Simulation summary

With r2SCAN, we obtain for triclinic Au₁₃Si₂ (P-1) a mean Bader charge on gold atoms of -0.17 e and a mean Bader charge on silicon atoms of 1.13 e.
With r2SCAN+rVV10 shifted to the HSE06 gap, we obtain for tetragonal Cs₂Li₂TiS₄ (P4₂/mcm) an optical absorption edge at 1 μm⁻¹ (direct transitions only) of 3.83 eV, a calculated blueshift of the absorption onset from the bandgap of 0.44 eV, an optical absorption edge at 10 μm⁻¹ (direct transitions only) of 3.98 eV, an α_direct at λ = 589 nm of 0.00 per μm and an ideal PCE at 0.5 μm absorber thickness (direct transitions only) of 0.3 %.
With r2SCAN, we obtain for cubic YAl (Pm-3m) an E_form of -0.44 eV atom⁻¹.
With r2SCAN+rVV10, we obtain for monoclinic Ag₃Bi₂GeTe₆ (C2/m) a calculated band gap in the presence of spin-orbit coupling of 0.00 eV.
With r2SCAN, we obtain for triclinic BaCa₂Ge₃O₉ (P-1) a minimum Ge–O interatomic distance of 1.70 angstrom, a minimum Ca–O interatomic distance of 2.32 angstrom and a minimum Ba–O interatomic distance of 2.51 angstrom.
Calculations on tetragonal CrV₂O₄ (I4₁/a) with r2SCAN+U yield a mean atomic volume of 10.7 A^3/atom.
With r2SCAN+U, we obtain for KCu3O(SO4)2Cl (Pnma) an E_form of -1.41 eV atom⁻¹.
With r2SCAN, we obtain for rhombohedral Cs₆PoO₆ (R-3) a principal EFG component V_zz at the O site of 12.8 ×10²¹ V/m², an electric field gradient asymmetry η at the oxygen nucleus of 0.00, a magnitude of C_Q(O) of 7.91 MHz and a maximum oxygen nuclear quadrupole resonance (NQR) frequency of 2.37 MHz.
With r2SCAN, we obtain for monoclinic NaZnInF₄ (P2₁/m) a principal EFG component V_zz at the Na site of 0.91 ×10²¹ V/m², an electric field gradient asymmetry η at the sodium nucleus of 0.47, a magnitude of C_Q(Na) of 2.30 MHz, a maximum sodium nuclear quadrupole resonance (NQR) frequency of 1.19 MHz, a principal EFG component V_zz at the Zn site of 5.49 ×10²¹ V/m² and an electric field gradient asymmetry η at the zinc nucleus of 0.72.
With r2SCAN, we obtain for tetragonal Ta₂WZn (P4/mmm) a principal EFG component V_zz at the Ta site of -2.83 ×10²¹ V/m², an electric field gradient asymmetry η at the tantalum nucleus of 0.00, a magnitude of C_Q(Ta) of 217 MHz, a maximum tantalum nuclear quadrupole resonance (NQR) frequency of 46.4 MHz, a principal EFG component V_zz at the W site of 8.33 ×10²¹ V/m² and an electric field gradient asymmetry η at the tungsten nucleus of 0.00.
Calculations on triclinic copper tungstate (P-1) with r2SCAN yield a single-crystal elastic constant C24 of -8.3 GPa, a single-crystal elastic constant C25 of -6.5 GPa, a single-crystal elastic constant C26 of -60.1 GPa, a single-crystal elastic constant C34 of 4.7 GPa, a single-crystal elastic constant C35 of -9.1 GPa and a single-crystal elastic constant C36 of -27.3 GPa.
With r2SCAN shifted to the HSE06 gap, we obtain for orthorhombic Ba₂Ta₂O₇ (Imma) a refractive index along the a axis at 589 nm of 2.08, an index of refraction for b-polarized light (589 nm) of 2.11 and a c-axis refractive index at 589 nm of 2.13.
Calculations on trigonal RbKSn₂Bi₂ (P3m1) with HSE06 yield a calculated smallest direct band-gap energy E_g,dir of 0.26 eV, a calculated band gap in the presence of spin-orbit coupling of 0.13 eV and a calculated min. direct gap (incl. SOC) of 0.21 eV.
Calculations on orthorhombic BaMnS₃ (Pnma) with r2SCAN yield a maximum sphere-projected spin moment of 2.92 μB and an energy by which the best altermagnetic configuration is favored over the best non-altermagnetic one of -4.7 meV per magnetic atom.
Calculations on monoclinic MnCu₄Zn (C2/m) with r2SCAN yield a ħω_p of 4.95 eV, a v_F,rms of 6.56 ×10⁵ m/s, a ρ·λ of 14.2 ×10⁻¹⁶ Ω m², a minimum unscreened plasma frequency of 4.42 eV, a largest principal value of ω_p of 5.82 eV and a resistivity–mean free path product along the best axis of 10.7 ×10⁻¹⁶ Ω m².
Calculations on orthorhombic Ba₃GaSe₄Cl (Pnma) with r2SCAN+rVV10 yield a mean Bader charge on barium atoms of 1.50 e, a mean Bader charge on gallium atoms of 1.05 e, a mean Bader charge on selenium atoms of -1.17 e and a mean Bader charge on chlorine atoms of -0.85 e.
With r2SCAN+rVV10, we obtain for FrS3 (P-1) an E_above_hull of 0.0 meV atom⁻¹, a density ρ of 4.21 g/cm^3 and a formation energy per atom including spin-orbit coupling of -0.655 eV atom⁻¹.
With r2SCAN, we obtain for orthorhombic Pd₃PtSi₂ (Pmc2₁) an unscreened Drude plasma energy of 4.00 eV, a minimum unscreened ħω_p over polarizations of 3.46 eV, an energy of the lowest-lying plasmon of 18.27 eV, an opaque-surface solar absorptance α_sol of 46 %, a T_lum (film thickness 10 nm) of 20 % and a hyperbolic spectral bandwidth Δ(ħω) of 0.00 eV.
Calculations on tetragonal CuFeCrS₄ (P4₁22) with r2SCAN yield a d ln M/d ln V of 1.10 and a modulus of hydrostatic compression of 95.1 GPa.
Calculations on CuSe2Br (P21/c) with HSE06 yield a calculated smallest direct band-gap energy E_g,dir of 1.69 eV and a calculated band gap in the presence of spin-orbit coupling of 1.61 eV.
Calculations on orthorhombic Bi₂OS₂ (Cmc2₁) with r2SCAN yield a m_e* (DOS) of 0.88 m_0, a N_c at 300 K of 2.1e+19 cm⁻³, an E_CB2 − E_CB1 of 0.16 eV, a hole effective mass of 0.68 m_0, a DOS effective mass m*_DOS (holes) of 1.1 m_0 and an effective density of states at the valence band edge at 300 K of 2.7e+19 cm⁻³.
Calculations on hexagonal La₃Rh₂CuIn₃ (P-62m) with r2SCAN yield an ε_1 at 633 nm of -2.5 and an imaginary part of the relative permittivity at 633 nm of 19.
Calculations on triclinic AgCr₂O₆ (P-1) with r2SCAN+U yield a B/G of 2.03, a longitudinal speed of sound of 3.22 km s⁻¹, a transverse sound velocity of 1.76 km s⁻¹, an average sound velocity of 1.96 km s⁻¹, a Debye temperature of 237 K and a theoretical minimum κ_L of 0.62 W/m-K.
With r2SCAN, we obtain for cubic WZn₆ (Fm-3m) a single-crystal elastic constant C11 of 163 GPa, a single-crystal elastic constant C12 of 91.9 GPa and a single-crystal elastic constant C44 of 81.3 GPa.
Calculations on orthorhombic lead dioxide (Pnma) with r2SCAN yield a single-crystal elastic constant C11 of 142 GPa, a single-crystal elastic constant C12 of 103 GPa, a single-crystal elastic constant C13 of 73.6 GPa, a single-crystal elastic constant C22 of 200 GPa, a single-crystal elastic constant C23 of 51.7 GPa and a single-crystal elastic constant C33 of 209 GPa.
Calculations on orthorhombic Zr₁₂In₃Bi (Pmmm) with r2SCAN yield a shortest Zr–Zr bond length of 2.77 angstrom, a minimum Zr–In interatomic distance of 3.14 angstrom and a minimum Zr–Bi interatomic distance of 3.17 angstrom.
Calculations on orthorhombic Ca₃Au₃Zn₈ (Immm) with r2SCAN yield a DOS at the Fermi level (SOC included) of 0.41 per eV per atom.
Calculations on orthorhombic TbMnB₄ (Pbam) with r2SCAN yield a largest sphere-integrated spin magnetic moment (4f moments omitted) of 2.25 μB and an energy by which the best altermagnetic configuration is favored over the best non-altermagnetic one of -1.1 meV per magnetic atom.
Calculations on Ni13In9 (C2/m) with r2SCAN yield a mean atomic volume of 14.5 A^3/atom.
Calculations on trigonal Ce₂AmO₆ (P-3m1) with r2SCAN yield a Bader volume averaged over Ce sites of 14.9 Å3, a Bader volume averaged over Am sites of 15.2 Å3 and a Bader volume averaged over O sites of 12.4 Å3.
With r2SCAN, we obtain for tetragonal Fe₃Co₂ (P4/mmm) a hyperbolic spectral bandwidth Δ(ħω) of 0.00 eV and an average interband contribution to Im(ε) in the 800–2500 nm range of 22.
Calculations on Ti5TaNb6 (Cmmm) with r2SCAN yield a DOS at the Fermi level (SOC included) of 1.31 per eV per atom and a cohesive energy E_c including the spin-orbit interaction of 5.66 eV atom⁻¹.